We ran DFT (r2SCAN) on Fe2Ni3Au in P4/mmm (on the lattice of Fe2Ni3Cu) and found that its magnetization M is 1.27 μB/atom.
We ran r²SCAN+rVV10 on MnAlF5 in Immm ((100)-plane biaxial strain: +2.4%) and found that its magnetization M is 0.71 μB/atom.
When Mn2SiMoC4 in P3m1 is calculated with BLYP, the magnetization M is 0.56 μB/atom.
We ran LAK on Ba2CrNbS6 in Fm-3m (remark: not the ground state) and found that its magnetization M is 0.30 μB/atom.
We ran r²SCAN+rVV10 on Sr2LaFe3O9 in P-3m1 and found that its magnetization M is 0.80 μB/atom.
We ran TASK on ScRuCo2C in P4/mmm and found that its magnetization M is 0.28 μB/atom.
When FePSe in Pmn21 is calculated with hybrid DFT (HSE06), the magnetization M is 0.30 μB/atom.
We ran hybrid DFT (HSE06) on hcp Ni in P63/mmc (remark: doubtful: the cell isn't fully relaxed) and found that its magnetization M is 0.86 μB/atom. Experiment gives Ni (Fm-3m) a saturation moment per atom of 0.606 μB (at absolute zero).
When B2 NiMn in Pm-3m is calculated with DFT-LDA, the magnetization M is 2.13 μB/atom.
We ran DFT (r2SCAN) on MnPt8 in I4/mmm and found that its magnetization M is 0.60 μB/atom.
When Mn5Ru in Cmmm is calculated with vdW-DF (remark: doubtful: the run may have ended in a false, metastable or unconverged electronic or spin state), the magnetization M is 0.08 μB/atom.
We ran DFT (r2SCAN) on TaAgCo4 in F-43m and found that its magnetization M is 0.97 μB/atom.